Simulation summary

When InVTiC (space group P-3m1, no. 164) is calculated with MS-PBEl, the density of states N(E) averaged over approximately E<sub>F</sub> ± 0.2 eV is 0.584 states/eV per atom.
We ran GGA-PBEsol on Mg<sub>3</sub>ZnSeS<sub>3</sub> (space group Pmm2, no. 25) and found that its formation energy from the elements is -1.22 eV atom⁻¹.
Measurements on ZnSiAs2 (I-42d) find a = 5.61, c = 10.88 Å (chalcopyrite, 298 K) and a density of 4.7 g/cm³ (chalcopyrite). We ran GGA-PBEsol on chalcopyrite zinc silicon arsenide and found that its unit-cell edge length a is 5.594 Å, its c-axis lattice parameter is 10.93 Å, its ρ is 4.724 g/cc, its average nearest-neighbor distance ⟨d<sub>NN</sub>⟩ is 2.387 Å, its shortest center-to-vertex distance in the As coordination polyhedron is 2.370 Å and its maximum first-shell As–neighbour separation r<sub>max</sub> is 2.438 Å.
We ran HSE on ZrHfGe<sub>2</sub>O<sub>8</sub> (space group I-4m2, no. 119) and found that its calculated direct gap E<sub>g</sub>,dir is 6.305 eV.
When AlPOS3 (space group P1) is calculated with GGA-PBEsol (remark: without LO-TO splitting), the highest phonon wavenumber at q = 0 (without LO–TO splitting) is 964 cm^-1.
We ran HSE on Ba2AsP7 (space group P1) and found that its calculated direct gap E<sub>g</sub>,dir is 1.533 eV.
We ran HISS on TiLuSbO<sub>6</sub> (space group P312, no. 149) (lattice fixed to that of LuHfSbO<sub>6</sub>) and found that its calculated VBM–CBM gap is 4.97 eV.
We ran GGA-PBEsol on RbC2O2 (space group C2/m) and found that its formation energy from the elements is -1.09 eV atom⁻¹.
When TiHfSe<sub>3</sub>S (space group C2, no. 5) is calculated with r2SCAN+rVV10, the mean S–neighbor distance (3 nearest neighbors) is 2.467 Å and the mean Se–neighbor distance (3 nearest neighbors) is 2.617 Å.
When Sc<sub>2</sub>SbS (space group R-3m, no. 166) is calculated with HSE, the compression modulus is 86 GPa.
When Sr<sub>4</sub>P<sub>2</sub>BrI (space group R-3m, no. 166) is calculated with r2SCAN+SOC, the average electron effective mass is 0.45 m_e.
When Sn<sub>2</sub>ZnPb<sub>2</sub>S<sub>5</sub> (space group R-3m, no. 166) is calculated with r²SCAN, the atomic volume is 23.6 Å^3/atom.